DFT results

Na2CeCuCl8 (P-1) / r2SCAN+U+rVV10 / energy above hull: 54 meV/atom / density: 2.93 g/cm³
ZrV3B4 (Pmm2) / DFT (r2SCAN) / unscreened plasma energy of free electrons: 3.15 eV / least unscreened plasma energy over polarisations: 2.22 eV / lowest plasmon: 21.99 eV / sunlight absorbed by an opaque piece: 44 % / daylight through a 10 nm film: 22 % / width of hyperbolic range: 0.00 eV
Sc₄InGeN₂ (P6̄m2) / DFT (r2SCAN) / electrons per atom (filled shells, Ge 4s): 1.5 / band centre from the Fermi level (filled shells, Ge 4s): -8.39 eV / electrons per atom (filled shells, Ge 4p): 2.9 / band centre from the Fermi level (filled shells, Ge 4p): -2.52 eV / electrons per atom (filled shells, N 2p): 4.2 / band centre from the Fermi level (filled shells, N 2p): -4.19 eV
Mg-Ag-Ga compound Mg₂AgGa (P4/mmm) / DFT (r2SCAN) / reflectance (450 nm): 66 % / reflectance (550 nm): 82 % / reflectance (633 nm): 85 % / reflectance (650 nm): 85 %
barium palladium platinum arsenide Ba₂Pd₃PtAs₄ (P4̄m2) / DFT (r2SCAN) / colour CIELAB (L*): 70 / colour CIELAB (a*): 9 / colour CIELAB (b*): 18 / colour CIELAB (C*): 20
C₁₁H₈Cl₂N₂O₂ (P1̄) / r2SCAN+rVV10 shifted to the HSE06 gap / refractive index at long wavelengths: 1.78 / electronic permittivity: 3.16 / refractive index at 589 nm: 1.82 / birefringence at long wavelengths: 0.301 / birefringence at 589 nm: 0.337 / Abbe number: 24
Eu6NbO12 (R-3) / DFT (r2SCAN) / nearest neighbours (Nb–O): 2.01 Å / nearest neighbours (Eu–O): 2.22 Å
sodium scandium chromium oxide Na₃ScCr₂O₆ (C2/m) / r2SCAN+U / energy above hull: 15 meV/atom / density: 4.08 g/cm³
LiCuHfSeS₂ (Cmcm) / DFT (r2SCAN) / calculated band gap: 0.57 eV
Au4SiP8 (I41/a) / hybrid DFT (HSE06) / calculated band gap: 1.23 eV
francium calcium phosphide FrCaP (P4/nmm) / r2SCAN+rVV10 / mean Bader basin volume (Fr): 44.5 Å³ / mean Bader basin volume (Ca): 15.2 Å³ / mean Bader basin volume (P): 45.5 Å³
ordered Ga₀.₇₅Al₀.₂₅ (Cmmm) / DFT (r2SCAN) / interband ε2 (0.5 eV): 220 / interband ε2 (0.75 eV): 149 / interband ε2 (1 eV): 88 / interband ε2 (1.25 eV): 48 / interband ε2 (1.5 eV): 29 / interband ε2 (2 eV): 12
Li2ZnGeS4 (Pna21) / DFT (r2SCAN) / elastic constant (C11): 78.1 GPa / elastic constant (C12): 37.1 GPa / elastic constant (C13): 25.3 GPa / elastic constant (C22): 65.4 GPa / elastic constant (C23): 26.9 GPa / elastic constant (C33): 87.9 GPa
potassium lanthanum cerium telluride K₄La₃CeTe₈ (R3̄m) / r2SCAN+rVV10 / magnetic moment: 0.06 μB per atom
HgCr2(P2O7)2 (P-1) / r2SCAN+U / hole mass (along a): 2.1 m_e
Y-Mg-Ag-Al compound Y₄MgAgAl₂ (R3̄m) / DFT (r2SCAN) / colour CIELAB (L*): 78 / colour CIELAB (a*): 3 / colour CIELAB (b*): 0.00 / colour CIELAB (C*): 3
MnPdS4 (Imma) / DFT (r2SCAN) / electrons per atom (filled shells, Mn 3d): 5.2 / band centre from the valence band top (filled shells, Mn 3d): -3.50 eV / electrons per atom (filled shells, Pd 4d): 8.5 / band centre from the valence band top (filled shells, Pd 4d): -4.21 eV / electrons per atom (filled shells, S 3p): 4.5 / band centre from the valence band top (filled shells, S 3p): -3.12 eV
lutetium platinum germanide LuPtGe (Pnma) / DFT (r2SCAN) / electrons per atom (filled shells, Lu 5d): 2.1 / band centre from the Fermi level (filled shells, Lu 5d): -3.28 eV / electrons per atom (filled shells, Lu 4f): 14 / band centre from the Fermi level (filled shells, Lu 4f): -5.09 eV / electrons per atom (filled shells, Pt 5d): 8.9 / band centre from the Fermi level (filled shells, Pt 5d): -3.98 eV
ordered CsMg₀.₅Cd₀.₅P (P4̄m2) / r2SCAN+rVV10 / formation energy: -0.66 eV per atom
W-Pd-Zn compound WPd₆Zn (P4/mmm) / DFT (r2SCAN) / interband ε2 (0.5 eV): 32 / interband ε2 (0.75 eV): 51 / interband ε2 (1 eV): 68 / interband ε2 (1.25 eV): 51 / interband ε2 (1.5 eV): 37 / interband ε2 (2 eV): 40
thallium uranium plutonium sulfide Tl₂UPuS₄ (P2/m) / r2SCAN+rVV10 / mean Bader charge (Tl): 0.59 e / mean Bader charge (U): 1.96 e / mean Bader charge (Pu): 1.74 e / mean Bader charge (S): -1.22 e
KGdGeS₄ (P2₁) / r2SCAN+rVV10 / Neel temperature: 0.39 K / mean field temperature: 1.1 K / Curie Weiss temperature: -1.0 K / magnon bandwidth: 0.097 meV / fastest magnon speed: 0.046 km/s
ordered La₃GeSe₁.₅S₀.₅ (C2/m) / r2SCAN+rVV10 / states at the Fermi level per eV per atom of its element (La 5d): 0.47 / states at the Fermi level per eV per atom of its element (La 4f): 0.075 / states at the Fermi level per eV per atom of its element (Ge 4s): 0.001 / states at the Fermi level per eV per atom of its element (Ge 4p): 0.13 / states at the Fermi level per eV per atom of its element (Se 4p): 0.051 / states at the Fermi level per eV per atom of its element (S 3p): 0.034
Hf-Ti-Ni compound Hf₂Ti₃Ni₂ (C2/m) / DFT (r2SCAN) / formation energy: -0.22 eV per atom